Calculated properties

compound; space group; functional; result
InCu₂Y₂; P4/mbm; DFT-r2SCAN; "interband contribution to ε2 at 3 eV 13; interband contribution to ε2 at 5 eV 6.0"
InGa2Sn; P4/mmm; DFT-r2SCAN; "interband contribution to ε2 at 0.5 eV 151; interband contribution to ε2 at 0.75 eV 79; interband contribution to ε2 at 1 eV 49; interband contribution to ε2 at 1.25 eV 34; interband contribution to ε2 at 1.5 eV 37; interband contribution to ε2 at 2 eV 19"
Zn₆Sc₂Ge₃; P6̄2m; DFT-r2SCAN; "interband contribution to ε2 at 3 eV 25; interband contribution to ε2 at 5 eV 10"
DyCr2Si2; I4/mmm; DFT-r2SCAN; "interband contribution to ε2 at 3 eV 18; interband contribution to ε2 at 5 eV 7.4"
Pt₆Sr₂BP; R3̄m; DFT-r2SCAN; "interband contribution to ε2 at 0.5 eV 63; interband contribution to ε2 at 0.75 eV 59; interband contribution to ε2 at 1 eV 39; interband contribution to ε2 at 1.25 eV 26; interband contribution to ε2 at 1.5 eV 24; interband contribution to ε2 at 2 eV 17"
AgPd₄La₂Ge₃; P4̄m2; DFT-r2SCAN; "interband contribution to ε2 at 0.5 eV 76; interband contribution to ε2 at 0.75 eV 45; interband contribution to ε2 at 1 eV 23; interband contribution to ε2 at 1.25 eV 19; interband contribution to ε2 at 1.5 eV 15; interband contribution to ε2 at 2 eV 12"
Mo₃Ti₂Si₃; Ibam; DFT-r2SCAN; "interband contribution to ε2 at 0.5 eV 94; interband contribution to ε2 at 0.75 eV 55; interband contribution to ε2 at 1 eV 45; interband contribution to ε2 at 1.25 eV 40; interband contribution to ε2 at 1.5 eV 33; interband contribution to ε2 at 2 eV 23"
Sn₂In₃NiCa₃; P6̄2m; DFT-r2SCAN; "interband contribution to ε2 at 0.5 eV 19; interband contribution to ε2 at 0.75 eV 20; interband contribution to ε2 at 1 eV 33; interband contribution to ε2 at 1.25 eV 37; interband contribution to ε2 at 1.5 eV 29; interband contribution to ε2 at 2 eV 23"
Ga₅Mo; R3̄c; DFT-r2SCAN; "interband contribution to ε2 at 0.5 eV 6.0; interband contribution to ε2 at 0.75 eV 30; interband contribution to ε2 at 1 eV 46; interband contribution to ε2 at 1.25 eV 30; interband contribution to ε2 at 1.5 eV 23; interband contribution to ε2 at 2 eV 25"
PtV₂TaN; P4/mmm; DFT-r2SCAN; "interband contribution to ε2 at 0.5 eV 32; interband contribution to ε2 at 0.75 eV 27; interband contribution to ε2 at 1 eV 29; interband contribution to ε2 at 1.25 eV 31; interband contribution to ε2 at 1.5 eV 28; interband contribution to ε2 at 2 eV 25"
rock-salt TaC; -; DFT-r2SCAN; "interband contribution to ε2 at 0.5 eV 19; interband contribution to ε2 at 0.75 eV 10; interband contribution to ε2 at 1 eV 9.9; interband contribution to ε2 at 1.25 eV 13; interband contribution to ε2 at 1.5 eV 9.8; interband contribution to ε2 at 2 eV 8.3"
ZrIr2In7; I4/mmm; DFT-r2SCAN; "interband contribution to ε2 at 0.5 eV 71; interband contribution to ε2 at 0.75 eV 40; interband contribution to ε2 at 1 eV 24; interband contribution to ε2 at 1.25 eV 19; interband contribution to ε2 at 1.5 eV 20; interband contribution to ε2 at 2 eV 17"
SnPt₄Mg₅; P4/mmm; DFT-r2SCAN; "interband contribution to ε2 at 3 eV 8.7; interband contribution to ε2 at 5 eV 4.7"
RhZr₆P₂; P6̄2m; DFT-r2SCAN; "interband contribution to ε2 at 3 eV 13; interband contribution to ε2 at 5 eV 11"
Sn₄CuPt₃Ca₂; P4̄m2; DFT-r2SCAN; "interband contribution to ε2 at 0.5 eV 72; interband contribution to ε2 at 0.75 eV 41; interband contribution to ε2 at 1 eV 26; interband contribution to ε2 at 1.25 eV 20; interband contribution to ε2 at 1.5 eV 18; interband contribution to ε2 at 2 eV 13"
CrRu₂Ge; P4/mmm; DFT-r2SCAN; "interband contribution to ε2 at 0.5 eV 18; interband contribution to ε2 at 0.75 eV 28; interband contribution to ε2 at 1 eV 29; interband contribution to ε2 at 1.25 eV 37; interband contribution to ε2 at 1.5 eV 38; interband contribution to ε2 at 2 eV 29"
V6AuAs; Pm-3; DFT-r2SCAN; "interband contribution to ε2 at 0.5 eV 67; interband contribution to ε2 at 0.75 eV 58; interband contribution to ε2 at 1 eV 42; interband contribution to ε2 at 1.25 eV 42; interband contribution to ε2 at 1.5 eV 43; interband contribution to ε2 at 2 eV 32"
Ba2Ni2Si; R-3m; r2SCAN+rVV10; "interband contribution to ε2 at 3 eV 8.0; interband contribution to ε2 at 5 eV 4.3"
Y6Pt2Zn; Immm; DFT-r2SCAN; "interband contribution to ε2 at 0.5 eV 59; interband contribution to ε2 at 0.75 eV 46; interband contribution to ε2 at 1 eV 42; interband contribution to ε2 at 1.25 eV 31; interband contribution to ε2 at 1.5 eV 24; interband contribution to ε2 at 2 eV 17"
MoTiN₂; P4/mmm; DFT-r2SCAN; "interband contribution to ε2 at 3 eV 4.0; interband contribution to ε2 at 5 eV 6.6"
Pd5GeAs; P4/mmm; DFT-r2SCAN; "interband contribution to ε2 at 3 eV 12; interband contribution to ε2 at 5 eV 6.9"
Sn₂Ni₄La₃; C2/m; DFT-r2SCAN; "interband contribution to ε2 at 3 eV 13; interband contribution to ε2 at 5 eV 7.6"
GaPd₃Ca₂Ge₄; P4̄m2; DFT-r2SCAN; "interband contribution to ε2 at 0.5 eV 85; interband contribution to ε2 at 0.75 eV 48; interband contribution to ε2 at 1 eV 23; interband contribution to ε2 at 1.25 eV 19; interband contribution to ε2 at 1.5 eV 15; interband contribution to ε2 at 2 eV 12"
ZnCoSr; Imma; DFT-r2SCAN; "interband contribution to ε2 at 3 eV 10; interband contribution to ε2 at 5 eV 3.5"
Cu₂AsO₄; I4₁/amd; r2SCAN+U; "interband contribution to ε2 at 0.5 eV 3.3; interband contribution to ε2 at 0.75 eV 0.04; interband contribution to ε2 at 1 eV 0.00; interband contribution to ε2 at 1.25 eV 0.01; interband contribution to ε2 at 1.5 eV 0.02; interband contribution to ε2 at 2 eV 0.15"
Pd₇GeP₂; I4/mmm; DFT-r2SCAN; "interband contribution to ε2 at 0.5 eV 41; interband contribution to ε2 at 0.75 eV 30; interband contribution to ε2 at 1 eV 55; interband contribution to ε2 at 1.25 eV 36; interband contribution to ε2 at 1.5 eV 28; interband contribution to ε2 at 2 eV 19"
IrLa₂Ca₂; P4/mmm; DFT-r2SCAN; "interband contribution to ε2 at 3 eV 7.8; interband contribution to ε2 at 5 eV 3.9"
Al₃PdY₃Ge₂; P6̄2m; DFT-r2SCAN; "interband contribution to ε2 at 3 eV 19; interband contribution to ε2 at 5 eV 8.3"
MnCrWTi; F4̄3m; DFT-r2SCAN; "interband contribution to ε2 at 0.5 eV 69; interband contribution to ε2 at 0.75 eV 27; interband contribution to ε2 at 1 eV 22; interband contribution to ε2 at 1.25 eV 19; interband contribution to ε2 at 1.5 eV 23; interband contribution to ε2 at 2 eV 33"
Ga₂Pt₃NiY₂; P3m1; DFT-r2SCAN; "interband contribution to ε2 at 0.5 eV 89; interband contribution to ε2 at 0.75 eV 48; interband contribution to ε2 at 1 eV 31; interband contribution to ε2 at 1.25 eV 22; interband contribution to ε2 at 1.5 eV 17; interband contribution to ε2 at 2 eV 13"
RhY₂As₂; P6₃/mmc; DFT-r2SCAN; "interband contribution to ε2 at 3 eV 9.3; interband contribution to ε2 at 5 eV 8.8"
FeMn₂CrN; P4/mmm; DFT-r2SCAN; "interband contribution to ε2 at 0.5 eV 41; interband contribution to ε2 at 0.75 eV 26; interband contribution to ε2 at 1 eV 27; interband contribution to ε2 at 1.25 eV 23; interband contribution to ε2 at 1.5 eV 18; interband contribution to ε2 at 2 eV 18"